aqueous hydrolysis of the Si–O bond in the Ga silicate model cluster SiF₃-OGa(OH)₂(H₂O) with the assistance of H₃PO₄, 3 further explicit waters, etchant at 1 mol/L, associative path by ωB97M-V/C-PCM//B3LYP-D4 (remark: this method missed its lab check; includes the metal's uptake of water; the metal may hold too few waters; forms with a further bridge, which can be much lower, were left out) -> Gibbs energy of the reactant complex relative to the separated reactants (25 °C) -23.2 kJ/mol, Gibbs energy of the first transition state relative to the separated reactants (Si-O forms, 25 °C) 15.0 kJ/mol, Gibbs energy of the first intermediate relative to the separated reactants (adduct, 25 °C) 0.4 kJ/mol, Gibbs energy of the second transition state relative to the separated reactants (2 H transfers, 25 °C) 11.8 kJ/mol, Gibbs energy of the second intermediate relative to the separated reactants (adduct, 25 °C) -6.1 kJ/mol, Gibbs energy of the product complex relative to the separated reactants (25 °C) -20.3 kJ/mol
aqueous Si-Si bond oxidation reaction SiH(SiH₃)₂-SiH₃ + H₂O₂ (cluster model of silicon), 6 further explicit waters, etchant at 1 mol/L, multistep oxidation by r²SCAN-D4/SMD//B3LYP-D4 (remark: this method missed its lab check) -> Gibbs energy of the reactant complex relative to the separated reactants (25 °C) 31.5 kJ/mol, Gibbs energy of the first transition state relative to the separated reactants (Si-O forms and 2 H transfers, 25 °C) 80.7 kJ/mol, Gibbs energy of the intermediate relative to the separated reactants (with the bond whole, 25 °C) 75.7 kJ/mol, Gibbs energy of the second transition state relative to the separated reactants (Si-O forms, Si-Si breaks, O-O breaks and H transfer, 25 °C) 75.3 kJ/mol, Gibbs energy of the product complex relative to the separated reactants (25 °C) -433.5 kJ/mol